Computed values

Task: estimate the rVV10 result for NaCl-type strontium selenide.
Answer: TO phonon frequency at Γ 133 cm⁻¹
Experiment gives it a zone-centre TO phonon of 141 cm⁻¹.

Q: What does PBE0 give for Sr2CaWO6 [#14]?
A: The ΔEf is -2.86 eV per atom.